DFT results

According to WC, an Ag-for-Ir substitution (Ag_Ir) in MoIr3 [P63/mmc, No. 194] (site fraction 1/18) has a N(E) within ~0.4 eV of E_F of 0.675 states/eV per atom.
At the r²SCAN+D3(BJ)-ATM level, the neutral Ag interstitial (Ag_i) in ZnN6 [P1, No. 1] (calculated in a cell of 28 atoms) shows a calculated widest DOS gap near the Fermi level E_F of 1.588 eV and a calculated ε(lowest unoccupied) − ε(highest occupied) of 0.599 eV.
According to PET-MAD-S 1.6 (machine-learned potential), a neutral Sn-site vacancy (V_Sn) in AgGa6Sn [P4/mmm, No. 123] (32-atom simulation cell, with respect to the elemental phases) has an E_f of -0.2 eV.
At the HSEsol level, a (1 0 1)-oriented surface of VSn2 [I4/mcm, No. 140] (8.3 Å slab) shows a N(E) within ~0.2 eV of E_F of 0.444 states/eV per atom.
According to OFR2, perovskite CaMoO3 has a N(E) within ~0.4 eV of E_F of 0.516 states/eV per atom.
According to HSE06, a Ge-for-Se substitution (Ge_Se) (site 2 of 4) in 4Hc-tantalum diselenide (4.17% Ge doping) has a N(E) within ~0.4 eV of E_F of 0.541 states/eV per atom.
According to r2SCAN, a neutral Co-on-Ge antisite (Co_Ge) in Zr3Co4Ge2Si2 [Immm, No. 71] (calculated in a cell of 33 atoms) has a N(E) within ~0.4 eV of E_F of 0.719 states/eV per atom.
At the MVS level, YHfN2 [R-3m, No. 166] shows a N(E) within ~0.2 eV of E_F of 0.207 states/eV per atom and a Fermi velocity averaged over the Fermi surface of 9.357 10⁵ m/s.
At the PBEsol level, a (1 0 0)-oriented surface of Ir2CoNi [I-4m2, No. 119] (3.6 Å slab) shows a N(E) within ~0.2 eV of E_F of 1.584 states/eV per atom, a spin polarization P close to the Fermi level of -30.32 % and a max. atomic spin moment m_s of 1.775 μ_B.
According to PBEsol, a neutral Ca interstitial in Ca6RhPt [Amm2] (24-atom cell, from the pure elements) has an E_f of 2.2 eV.
At the HSE06+D3(BJ) level, a Ga-for-Ti substitution (Ga_Ti) in ZrTiSnS6 [P3m1, No. 156] (site fraction 1/4) shows a calculated widest DOS gap near the Fermi level E_F of 0.488 eV and a calculated ε(lowest unoccupied) − ε(highest occupied) of 0.000 eV.
At the PBEsol level, a Si-for-Ge substitution (Si_Ge) in Fe6BGe2 [P-62m, No. 189] (site fraction 1/6) shows a N(E) within ~0.4 eV of E_F of 0.678 states/eV per atom, a spin polarization P close to the Fermi level of -44.23 %, a net spin magnetisation per cell of 37.08 μ_B and a max. atomic spin moment m_s of 2.249 μ_B.
At the SOGGA level, a (1 1 0)-oriented surface of CaInClBr2 [Cmcm, No. 63] (12.2 Å slab) (remark: doubtful: it includes the strain energy of another functional's geometry) shows a γ_surf of 0.3 J m-2.
According to r²SCAN+rVV10+SOC, Mo substituting for Hf (14-fold site) in Hf3AlN [Cmcm] (1 in 18) has a N(E) within ~0.4 eV of E_F of 0.460 states/eV per atom.
According to PBEsol, a (10-10) surface slab of Sc3RhCu2 (slab thickness ca. 8 Å, Miller indices {211} in the underlying cubic lattice, Au substitution at the outermost Cu positions) has an electron work function of 3.6 eV.
At the PBEsol level, IrNi7 [Fm-3m, No. 225] shows a cell length a of 7.050 Å.
At the HSE06 level, a Sr-for-Y substitution (Sr_Y) in hexagonal YH3O3 (site fraction 1/4) (remark: doubtful: a hybrid seldom loses a moment, so this one has probably kept a false state from its start) shows a calculated widest DOS gap near the Fermi level E_F of 5.425 eV, a calculated ε(lowest unoccupied) − ε(highest occupied) of 0.000 eV, a net spin magnetisation per cell of 0.000 μ_B and a max. atomic spin moment m_s of 0.000 μ_B.
At the GFN1-xTB (tight binding) level, a P-for-S substitution (P_S) in 2H-niobium disulfide [P63/mmc, No. 194] (6.25% P doping) (remark: doubtful: it relaxed to a cell whose proportions differ from the given one's by over 8%) shows a N(E) within ~0.4 eV of E_F of 0.924 states/eV per atom.
At the r2SCAN level, InGa2Al5N8 [Pmm2, No. 25] shows a cell length a of 2.946 Å, a length of lattice vector b of 8.361 Å and a lattice parameter c of 5.924 Å.
According to DD-r²SCANH, W2SSe2Te [P3m1, No. 156] has a calculated widest DOS gap near the Fermi level E_F of 0.951 eV and a calculated ε(lowest unoccupied) − ε(highest occupied) of 0.951 eV.
According to PBEsol, Mn substituting for Pt (5-fold site) in MoPt2Si3 [Pmc21] (12.5% Mn) has a N(E) within ~0.4 eV of E_F of 0.284 states/eV per atom, a spin polarization P close to the Fermi level of -22.88 %, a net spin magnetisation per cell of 2.195 μ_B and a max. atomic spin moment m_s of 2.065 μ_B.
According to MGGAC, a (1 1 0)-oriented surface of Pd2B [Pnnm, No. 58] (6.9 Å slab) has a calculated band-gap energy of 0.0 eV.
At the PBEsol+D3(BJ) level, the neutral Ne interstitial (Ne_i) in LiBaAlF6 [P312, No. 149] (27-atom simulation cell, with respect to the elemental phases) (remark: doubtful: it includes the strain energy of another functional's geometry) shows an E_f of 0.5 eV.
At the r2SCAN level, a Te-for-S substitution (Te_S) (site 4 of 4) in TaPt3S4Se4 [P3m1, No. 156] (site fraction 1/12) (remark: doubtful: it includes the strain energy of another functional's geometry) shows an energy of substitution of 1.1 eV.